Computed values

[r²SCAN] D022 niobium trialuminide, substitutional Mn impurity at the Nb site (Mn_Nb), on 1 of 9 sublattice sites: substitution energy E_sub = 1.42 eV
[GGA-PBEsol] YB4 (space group P4/mbm), Zr substituting for Y, 1 in 8: density of electronic states g(E) within roughly 0.4 eV on either side of the Fermi level = 0.118 states/eV per atom